crystal, system, functional, remark, ¹⁷O quadrupole coupling constant (C_Q) [MHz]
amorphous InGaZnO4 of low density (4.75 g/cm³), "O atom (bonded to 2 Ga and 1 Zn; to 1 In, 2 Ga and 1 Zn without the defect; 2.67 Å from the defect) at interstitial H (charge -1; as a hydroxyl; nearest metals Zn at 2.6 Å, In at 2.7 Å, Ga at 2.7 Å, Zn at 2.8 Å and Ga at 2.9 Å)", LAK on r²SCAN geometries, "such values missed their lab check; a learned potential made the glass; metals trap two of the electrons, and in HSE06 such forms are almost never as stable as charge +1; includes a lasting rearrangement of the glass", 3.26